DFT results

r2SCAN+rVV10 predicts that Sr3BiN (Pm-3m) has a shear modulus of 41.6 GPa, a Young's modulus of 97.4 GPa, a Poisson ratio of 0.17, a density of 5.74 g/cm³, a hydrostatic bulk modulus of 49.4 GPa and a universal anisotropy index of 0.01.

r²SCAN predicts that Li6TeO6 (R-3) has a shear modulus of 44.7 GPa, a Young's modulus of 105 GPa, a Poisson ratio of 0.17, a density of 3.52 g/cm³, a hydrostatic bulk modulus of 52.0 GPa and a universal anisotropy index of 2.5.

r²SCAN gives NbS2Sn (P6_3/mmc) a shear modulus of 32.4 GPa, a Young's modulus of 85.2 GPa, a Poisson ratio of 0.31, a density of 5.41 g/cm³, a hydrostatic bulk modulus of 76.5 GPa and a universal anisotropy index of 4.2. As measured, NbS2Sn (P63/mmc) has a density of 5.51 g/cm³ (X-ray density, X-ray powder diffraction).

r²SCAN predicts that Nb6CoRu (Pm-3) has a shear modulus of 77.4 GPa, a Young's modulus of 206 GPa, a Poisson ratio of 0.33, a density of 8.93 g/cm³, a hydrostatic bulk modulus of 203 GPa and a universal anisotropy index of 0.84.